Computed values

* Pt₂YB₂C (No. 139): r²SCAN elongation of the equilibrium shape 1.18, flatness of the equilibrium shape 1, share of the equilibrium shape on its main form of face 89 %, mean surface energy of the equilibrium shape 1.30 J/m², formation energy of a 5 nm particle -0.555 eV per atom, sphericity of the equilibrium shape 0.87
* ZrSc₃N₄ (No. 65): r²SCAN elongation of the equilibrium shape 1.02, flatness of the equilibrium shape 1, mean surface energy of the equilibrium shape 1.45 J/m², formation energy of a 5 nm particle -2.008 eV per atom, sphericity of the equilibrium shape 0.81
* Hf₇RbN₈ (No. 164): r²SCAN elongation of the equilibrium shape 1, share of the equilibrium shape on its main form of face 66 %, formation energy of a 5 nm particle -1.628 eV per atom, sphericity of the equilibrium shape 0.67
* Ir₁₄Er₆CaSrSi₁₄ (No. 25): r²SCAN elongation of the equilibrium shape 1.02, flatness of the equilibrium shape 1.43, share of the equilibrium shape on its main form of face 39 %, mean surface energy of the equilibrium shape 1.77 J/m², formation energy of a 5 nm particle -0.843 eV per atom, sphericity of the equilibrium shape 0.89
* Zr₂HfCTe (No. 62): r²SCAN (remark: with most of the surface rearranged) elongation of the equilibrium shape 1.19, flatness of the equilibrium shape 2.19, share of the equilibrium shape on its main form of face 46 %, mean surface energy of the equilibrium shape 0.93 J/m², formation energy of a 5 nm particle -0.555 eV per atom, sphericity of the equilibrium shape 0.82
* Ru₉Li (No. 187): r²SCAN elongation of the equilibrium shape 1, flatness of the equilibrium shape 2.15, share of the equilibrium shape on its main form of face 48 %, mean surface energy of the equilibrium shape 2.04 J/m², formation energy of a 5 nm particle 0.312 eV per atom, sphericity of the equilibrium shape 0.83
* LuCuO3 (Pnma): r2SCAN+U elongation of the equilibrium shape 1.07, flatness of the equilibrium shape 1.17, share of the equilibrium shape on its main form of face 28 %, mean surface energy of the equilibrium shape 1.44 J/m², formation energy of a 5 nm particle -2.131 eV per atom, sphericity of the equilibrium shape 0.95
* In₁₄HgSe₁₄ (No. 146): r2SCAN+rVV10 elongation of the equilibrium shape 1
* Al₈Zn₁₆La₅Ba₂Na (No. 47): r2SCAN+rVV10 elongation of the equilibrium shape 1, flatness of the equilibrium shape 1.38, share of the equilibrium shape on its main form of face 37 %, mean surface energy of the equilibrium shape 1.01 J/m², formation energy of a 5 nm particle -0.177 eV per atom, sphericity of the equilibrium shape 0.89
* fergusonite NbPrO₄: r²SCAN elongation of the equilibrium shape 1.08, flatness of the equilibrium shape 1.36, share of the equilibrium shape on its main form of face 27 %, mean surface energy of the equilibrium shape 1.06 J/m², formation energy of a 5 nm particle -3.260 eV per atom, sphericity of the equilibrium shape 0.92
* CrTl₃Se₃ (No. 11): r2SCAN+rVV10 elongation of the equilibrium shape 1.54, flatness of the equilibrium shape 1.11, share of the equilibrium shape on its main form of face 35 %, mean surface energy of the equilibrium shape 0.33 J/m², formation energy of a 5 nm particle -0.500 eV per atom, sphericity of the equilibrium shape 0.87
* Al₂Sc₆O (No. 225): r²SCAN elongation of the equilibrium shape 1, flatness of the equilibrium shape 1, share of the equilibrium shape on its main form of face 59 %, mean surface energy of the equilibrium shape 1.28 J/m², formation energy of a 5 nm particle -0.765 eV per atom, sphericity of the equilibrium shape 0.93